{"compound": "LiBOF2", "space_group": "Pna2_1, orthorhombic", "method": "PBE", "ρ [g/cm^3]": 2.27, "energy relative to the most stable decomposition products [meV atom⁻¹]": 26, "cohesive energy (E_coh) [eV/atom]": 5.42}
{"compound": "Cu2BeO3", "space_group": "I-4m2", "method": "r2SCAN", "ρ [g/cm^3]": 5.46, "energy relative to the most stable decomposition products [meV atom⁻¹]": 27, "cohesive energy (E_coh) [eV/atom]": 4.82}
{"compound": "Cs2PbTa2O7", "space_group": "Fmm2", "method": "r2SCAN", "ρ [g/cm^3]": 7.97, "energy relative to the most stable decomposition products [meV atom⁻¹]": 19, "cohesive energy (E_coh) [eV/atom]": 5.90}
{"compound": "Si2B2O7", "space_group": "C2, monoclinic", "system": "NSP calculation", "method": "r2SCAN", "ρ [g/cm^3]": 2.57, "cohesive energy (E_coh) [eV/atom]": 6.57}